Relaxed structures from a DFT study of the aqueous equilibrium [Nb(SO4)(OH)3(H2O)2] + HSO4⁻ + H⁺ ⇌ [NbO(HSO4)(SO4)(H2O)3] + H2O; ligand, in any protonation state: sulfate

They can include metastable forms and fragments. Learned potentials proposed many of the starting structures.

A dissolved species (7 H, 1 Nb, 12 O and 2 S atoms, singlet), relaxed in B3LYP-D4 in a continuum of water:
22
pbc="F F F"
Nb 0.312 -0.228 1.101
O -0.33 1.788 0.836
S 0.986 2.412 0.351
O 1.829 1.134 0.509
O 0.874 2.781 -1.051
O 1.446 3.464 1.211
O -0.136 -0.431 -1.11
S -1.15 0.041 -2.096
O -1.381 -0.9 -3.157
O -0.488 1.288 -2.798
O -2.346 0.496 -1.391
O 0.499 -0.243 2.794
O -1.86 -0.146 1.161
O 2.122 -1.331 0.614
O -0.318 -2.312 1.105
H -0.015 1.885 -2.146
H -2.255 0.131 0.289
H -2.298 -0.974 1.427
H 2.077 -2.265 0.342
H 2.767 -0.884 0.036
H 0.109 -2.937 1.718
H -0.443 -2.768 0.253

A dissolved species (7 H, 1 Nb, 12 O and 2 S atoms, singlet), relaxed in B3LYP-D4 in a continuum of water:
22
pbc="F F F"
Nb 0.222 0.59 0.057
O 0.037 -1.2 -0.692
S -0.832 -2.534 -0.543
O -0.292 -3.468 -1.499
O -0.644 -2.92 0.859
O -2.201 -2.094 -0.826
O 2.027 0.072 0.98
S 3.026 0.592 -0.081
O 1.905 1.154 -1.009
O 3.718 -0.49 -0.723
O 3.835 1.657 0.44
O -0.277 -0.482 1.887
O -0.132 2.095 1.063
O -1.962 0.464 -0.107
O -0.378 1.475 -1.814
H 0.224 2.085 -2.276
H -1.289 1.811 -1.886
H -1.029 -0.135 2.397
H -0.429 -1.459 1.754
H -0.745 2.448 1.731
H -2.304 -0.436 -0.368
H -2.482 0.774 0.655

A dissolved species (7 H, 1 Nb, 12 O and 2 S atoms, singlet), relaxed in B3LYP-D4 in a continuum of water:
22
pbc="F F F"
Nb 0.22 0.581 0.098
O 0.061 -1.16 -0.766
S -0.809 -2.5 -0.723
O -0.653 -2.975 0.655
O -2.172 -2.043 -1.01
O -0.247 -3.372 -1.724
O 2.024 0.039 1.008
S 3.024 0.659 0.004
O 1.902 1.246 -0.908
O 3.762 -0.356 -0.693
O 3.787 1.713 0.611
O -0.278 -0.618 1.848
O -0.161 2.019 1.189
O -1.962 0.442 -0.079
O -0.381 1.557 -1.725
H -1.295 1.886 -1.792
H 0.218 2.187 -2.165
H -1.025 -0.3 2.386
H -0.441 -1.581 1.645
H -0.794 2.332 1.858
H -2.292 -0.435 -0.421
H -2.488 0.678 0.705

A dissolved species with 12 outer waters (31 H, 1 Nb, 24 O and 2 S atoms, singlet), relaxed in B3LYP-D4 in a continuum of water:
58
pbc="F F F"
Nb -1.422 0.596 0.672
O -3.306 1.277 1.495
S -3.316 2.708 0.959
O -1.928 2.662 0.315
O -4.352 2.843 -0.062
O -3.397 3.694 2.003
O -2.717 0.167 -1.117
S -4.04 -0.431 -1.434
O -4.04 -1.097 -2.718
O -5.013 0.795 -1.613
O -4.517 -1.243 -0.324
O -0.461 0.799 2.084
O -2.489 -1.063 1.535
O -0.087 1.373 -0.763
O -0.423 -1.136 -0.088
H -4.791 1.557 -0.992
H -3.276 -1.351 1.018
H -1.998 -1.868 1.898
H 0.291 0.773 -1.452
H 0.565 2.14 -0.544
H 0.229 -1.637 0.492
H -0.031 -1.07 -1.008
O 3.971 0.55 -4.148
H 4.607 0.962 -3.544
H 3.148 1.092 -4.064
O -1.552 -1.259 -4.121
H -1.491 -2.165 -4.459
H -2.412 -1.222 -3.654
O 1.497 1.747 -3.933
H 1.42 2.497 -3.322
H 1.065 1.003 -3.464
O 2.819 -1.749 -3.188
H 3.336 -0.965 -3.505
H 3.315 -2.092 -2.429
O 1.607 2.727 2.48
H 2.388 2.163 2.707
H 0.857 2.102 2.474
O 1.505 3.261 -0.146
H 2.38 3.139 -0.546
H 1.634 3.113 0.834
O 3.708 1.071 3.133
H 4.326 0.957 2.396
H 3.276 0.188 3.243
O 1.202 -2.579 1.369
H 1.782 -3.176 0.873
H 1.756 -2.157 2.078
O 2.399 -1.34 3.461
H 1.517 -1.18 3.895
H 2.877 -1.939 4.056
O -1.156 -2.989 2.66
H -1.543 -3.874 2.736
H -0.299 -3.088 2.18
O 0.498 -0.573 -2.491
H -0.225 -0.856 -3.111
H 1.332 -1.058 -2.738
O -0.136 -0.902 4.326
H -0.573 -1.693 3.948
H -0.313 -0.208 3.66

A dissolved species with 12 outer waters (31 H, 1 Nb, 24 O and 2 S atoms, singlet), relaxed in B3LYP-D4 in a continuum of water:
58
pbc="F F F"
Nb -0.656 0.646 0.608
O -1.777 2.5 0.354
S -0.866 3.205 -0.645
O 0.192 2.104 -0.731
O -1.538 3.352 -1.935
O -0.332 4.438 -0.13
O -1.845 -0.036 -1.138
S -2.958 0.183 -2.094
O -3.221 -1.035 -2.847
O -2.391 1.181 -3.175
O -4.11 0.781 -1.464
O 0.149 1.124 2.053
O -2.526 0.42 1.615
O 1.037 -0.183 -0.372
O -0.739 -1.437 1.079
H -2.083 2.041 -2.746
H -3.074 -0.426 1.512
H -2.473 0.662 2.586
H 1.437 -1.046 -0.054
H 1.827 0.439 -0.515
H -0.142 -1.705 1.835
H -0.624 -2.134 0.361
O -0.867 -2.599 -3.207
H -1.025 -3.331 -3.822
H -1.71 -2.1 -3.181
O 2.671 2.462 1.832
H 3.235 2.261 2.594
H 1.817 2.027 2.027
O -2.073 1.215 4.092
H -2.142 0.534 4.78
H -1.118 1.316 3.934
O 3.199 1.23 -0.545
H 3.819 0.466 -0.446
H 3.151 1.683 0.334
O 1.021 -2.161 2.933
H 0.793 -2.882 3.541
H 1.335 -1.435 3.496
O -0.242 -3.32 -0.688
H -0.619 -4.194 -0.505
H -0.478 -3.104 -1.631
O 4.538 -1.149 -0.372
H 3.77 -1.7 -0.102
H 5.2 -1.279 0.323
O 2.781 5.435 -1.172
H 3.667 5.822 -1.223
H 2.848 4.592 -1.681
O 2.897 3.043 -2.568
H 3.082 2.351 -1.888
H 3.662 3.028 -3.162
O -4.065 -1.661 1.353
H -3.957 -2.289 2.084
H -3.92 -2.194 0.53
O 2.173 -2.467 0.376
H 1.474 -3 -0.063
H 1.944 -2.488 1.329
O -3.707 -3.127 -0.931
H -3.596 -2.496 -1.67
H -2.843 -3.561 -0.857
